## [PdCl₂(H₂O)₂](aq), singlet, square-planar structure
ωB97M-V/SMD//B3LYP-D4 with no outer waters results
Wiberg bond order of the Pd–Cl bond: 0.55
Pd–O(water) Wiberg bond order: 0.23